DFT results

Crystal & Space group & System & Method & Result \\
\hline
orthorhombic Cs$_2$UO$_4$ & Cmmm, orthorhombic & +1% uniaxial strain along [100] & SG4 & strain energy per atom 0.104 meV per atom; uniaxial stress (tension positive) 0.203 GPa \\
rhombohedral Mg$_3$HgZnS$_5$ & R3m, rhombohedral & +1.5% biaxial strain in the (11-20) plane, other dimensions held & SevenNet-l3i5 (machine-learned potential) & strain energy per atom 4.007 meV per atom; mean in-plane normal stress in the tension-positive convention 1.784 GPa \\
trigonal RaSb$_2$O$_6$ & P$\bar{3}$1m, trigonal & -1.5% biaxial strain in the (0001) plane & DFT (PBEsol) & strain energy per atom 5.976 meV per atom; mean in-plane normal stress in the tension-positive convention -3.766 GPa \\
monoclinic BaTiS$_4$ & C2/c, monoclinic & +2% biaxial strain in the (100) plane & DFT (PBEsol) & strain energy per atom 4.749 meV per atom; mean in-plane normal stress in the tension-positive convention 1.460 GPa \\
In5GaP6 & P3m1 & -1% biaxial strain in the (0001) plane & GFN1-xTB (tight binding) & strain energy per atom 2.104 meV per atom; mean in-plane normal stress in the tension-positive convention -1.314 GPa \\
rhombohedral ordered Sr$_{0.5}$Ca$_{0.5}$O & R$\bar{3}$m, rhombohedral & +1% biaxial strain in the (0001) plane & rigid-ion Morse (force field) & strain energy per atom 1.382 meV per atom; mean in-plane normal stress in the tension-positive convention 1.403 GPa \\
orthorhombic In$_2$Ga$_3$As$_2$Bi$_3$ & Imm2, orthorhombic & +0.75% biaxial strain in the (001) plane & SevenNet-0 (machine-learned potential) & strain energy per atom 0.457 meV per atom; mean in-plane normal stress in the tension-positive convention 0.307 GPa \\
orthorhombic Co$_3$Cu$_3$Al$_2$ & Amm2, orthorhombic & +0.75% biaxial strain in the (001) plane & EAM (force field) & strain energy per atom 0.555 meV per atom; mean in-plane normal stress in the tension-positive convention 0.922 GPa \\
tetragonal Sc$_3$Ni$_2$Ag & P4/mmm, tetragonal & -2.4% biaxial strain in the (100) plane & PET-OMAD-S (machine-learned potential) & strain energy per atom 8.528 meV per atom; mean in-plane normal stress in the tension-positive convention -3.406 GPa \\
rhombohedral InGa$_3$BP$_5$ & R3m, rhombohedral & -2.25% biaxial strain in the (11-20) plane, other dimensions held & MACE-MPA-0 (machine-learned potential) & strain energy per atom 12.41 meV per atom; mean in-plane normal stress in the tension-positive convention -4.580 GPa \\
tetragonal TaNi$_4$Al$_5$ & P4/mmm, tetragonal & +0.5% biaxial strain in the (001) plane & MACE-MPA-0 (machine-learned potential) & strain energy per atom 0.382 meV per atom; mean in-plane normal stress in the tension-positive convention 0.956 GPa \\
tetragonal BaZrN$_2$ & P4/nmm, tetragonal & +3% uniaxial strain along [001], other dimensions held & PET-OMAD-S (machine-learned potential) & strain energy per atom 5.786 meV per atom; uniaxial stress (tension positive) 3.326 GPa \\
rhombohedral Sc$_4$Co$_2$NiZn & R$\bar{3}$m, rhombohedral & +3% uniaxial strain along [1-100] & MACE-MPA-0 (machine-learned potential) & strain energy per atom 4.924 meV per atom; uniaxial stress (tension positive) 3.196 GPa \\
CdHg3S4 & P-43m & +3% biaxial strain in the (110) plane & r2SCAN meta-GGA & strain energy per atom 11.88 meV per atom; mean in-plane normal stress in the tension-positive convention 2.519 GPa \\
trigonal Zr$_2$SnS$_6$ & P$\bar{3}$m1, trigonal & -1.2% biaxial strain in the (0001) plane & PET-MAD-S 1.6+D3(BJ) (machine-learned potential) & strain energy per atom 3.328 meV per atom; mean in-plane normal stress in the tension-positive convention -1.975 GPa \\
rhombohedral In$_6$WO$_{12}$ & R$\bar{3}$, rhombohedral & +0.75% biaxial strain in the (11-20) plane & DFT (PBEsol) & strain energy per atom 0.923 meV per atom; mean in-plane normal stress in the tension-positive convention 1.829 GPa \\